First-principles data

Hf6AlSn (space group P4/mmm); r²SCAN; average net Bader charge per Hf atom: 0.41 e; average net Bader charge per Al atom: -0.94 e; average net Bader charge per Sn atom: -1.51 e
Ba3AuSn3 (space group #12); r²SCAN; average net Bader charge per Ba atom: 1.24 e; average net Bader charge per Au atom: -1.02 e; average net Bader charge per Sn atom: -0.90 e
Rb2Li14Sn3O14 (space group #71); r²SCAN; average net Bader charge per Rb atom: 0.82 e; average net Bader charge per Li atom: 0.88 e; average net Bader charge per Sn atom: 2.47 e; average net Bader charge per O atom: -1.52 e
Rb3CoO3 (space group #176); r2SCAN+U; average net Bader charge per Rb atom: 0.83 e; average net Bader charge per Co atom: 1.28 e; average net Bader charge per O atom: -1.25 e
CrGeVO6 (space group #102); r2SCAN+U; average net Bader charge per Cr atom: 1.94 e; average net Bader charge per Ge atom: 2.58 e; average net Bader charge per V atom: 2.42 e; average net Bader charge per O atom: -1.16 e
Sr4CaMg3 (space group #47); r²SCAN; average net Bader charge per Sr atom: 1.08 e; average net Bader charge per Ca atom: 0.06 e; average net Bader charge per Mg atom: -1.46 e
BaNi2S3 (space group #92); r²SCAN; average net Bader charge per Ba atom: 1.48 e; average net Bader charge per Ni atom: 0.50 e; average net Bader charge per S atom: -0.82 e
Ti4RuRh3 (space group P4/mmm); r²SCAN; average net Bader charge per Ti atom: 1.45 e; average net Bader charge per Ru atom: -1.45 e; average net Bader charge per Rh atom: -1.45 e
Ag6MnGeS8 (space group F-43m); r²SCAN; average net Bader charge per Ag atom: 0.49 e; average net Bader charge per Mn atom: 1.22 e; average net Bader charge per Ge atom: 1.43 e; average net Bader charge per S atom: -0.70 e
WNi (space group #11); r²SCAN; average net Bader charge per W atom: 0.40 e; average net Bader charge per Ni atom: -0.40 e
Sr3Sn13 (space group #38); r²SCAN; average net Bader charge per Sr atom: 1.35 e; average net Bader charge per Sn atom: -0.31 e
Cs3RbTl2F6 (space group C2/m); r²SCAN; average net Bader charge per Cs atom: 0.89 e; average net Bader charge per Rb atom: 0.89 e; average net Bader charge per Tl atom: 0.82 e; average net Bader charge per F atom: -0.87 e
Hf4GeAs3 (space group #164); r²SCAN; average net Bader charge per Hf atom: 1.68 e; average net Bader charge per Ge atom: -1.79 e; average net Bader charge per As atom: -1.64 e
Ta2CoRhGe2 (space group Pm); r²SCAN; average net Bader charge per Ta atom: 1.44 e; average net Bader charge per Co atom: -0.92 e; average net Bader charge per Rh atom: -1.31 e; average net Bader charge per Ge atom: -0.33 e
Ge-I; r²SCAN; average net Bader charge per Ge atom: 0.00 e
TlMg4Mn6O15 (space group #155); r2SCAN+U; average net Bader charge per Tl atom: 0.83 e; average net Bader charge per Mg atom: 1.76 e; average net Bader charge per Mn atom: 1.89 e; average net Bader charge per O atom: -1.28 e